DFT results

compound  symmetry  case  functional  result
Bi5InSr2  #65  +2.25% [100]/[010] shear strain  r2SCAN  mean distance to the nearest neighbour 3.474 Å; shortest distance from Sr to its first shell of neighbours 3.494 Å; longest distance from Sr to its first shell of neighbours 3.682 Å
wolframite-type VInO4  #13  under biaxial strain of +2% in the (100) plane, other dimensions fixed  r2SCAN  mean distance to the nearest neighbour 1.852 Å; shortest distance from In to its first shell of neighbours 2.111 Å; longest distance from In to its first shell of neighbours 2.342 Å
AgPtCa4  #15  under biaxial strain of +2.4% in the (001) plane, other dimensions fixed  r2SCAN  mean distance to the nearest neighbour 3.018 Å; shortest distance from Pt to its first shell of neighbours 2.955 Å; longest distance from Pt to its first shell of neighbours 3.377 Å
Cu2RuIr3  #99  cell parameters taken from Ir3NiCu2  r2SCAN  mean distance to the nearest neighbour 2.552 Å; mean distance from the Ru site to its 12 nearest neighbours 2.675 Å
V3Ga  P63/mmc  on the lattice of V3Sn  r2SCAN  mean distance to the nearest neighbour 2.709 Å; mean distance from the Ga site to its 12 nearest neighbours 2.814 Å
LuB2C2  #127  cell parameters taken from YB2C2  r2SCAN  mean distance to the nearest neighbour 1.751 Å; mean distance from the Lu site to its 16 nearest neighbours 2.712 Å
InYSe2  Cmme  on the lattice of InYS2  r2SCAN  mean distance to the nearest neighbour 2.959 Å; mean distance from the Se site to its 7 nearest neighbours 2.997 Å
D022 Al3Nb  -  +0.75% [100]/[001] shear strain  r2SCAN  mean distance to the nearest neighbour 2.710 Å; shortest distance from Al to its first shell of neighbours 2.709 Å; longest distance from Al to its first shell of neighbours 2.888 Å
C12H16CdN2S8  #12  under biaxial strain of +1.6% in the (010) plane, other dimensions fixed  r2SCAN+D3(BJ)  mean distance to the nearest neighbour 1.313 Å; shortest distance from N to its first shell of neighbours 1.334 Å; longest distance from N to its first shell of neighbours 1.341 Å
Nb3SnPb2O9  #65  +3.38% [100]/[001] shear strain  r2SCAN  mean distance to the nearest neighbour 2.186 Å; shortest distance from Sn to its first shell of neighbours 2.834 Å; longest distance from Sn to its first shell of neighbours 2.900 Å
CdPb5S2Se4  P1  on the lattice of CdHg5S2Se4  r2SCAN  mean distance to the nearest neighbour 2.730 Å; mean distance from the Pb site to its 4 nearest neighbours 2.911 Å
SnPd2SrP  #107  under biaxial strain of +2.4% in the (001) plane, other dimensions fixed  r2SCAN  mean distance to the nearest neighbour 2.707 Å; shortest distance from Sn to its first shell of neighbours 2.708 Å; longest distance from Sn to its first shell of neighbours 2.721 Å